GGA-PBEsol gives interstitial O at the asymmetric 52.2° grain boundary (3 -4 0)/(2 -11 10) (Σ75) in fcc Rh (site ranked 2 of 164 from the most stable by a learned potential, 0.92 solute atoms per nm²) (remark: not checked against measurements; the solute changed the boundary's structure) a solute segregation energy with respect to the most stable solute site in bulk Rh (negative for attraction) of -1.88 eV.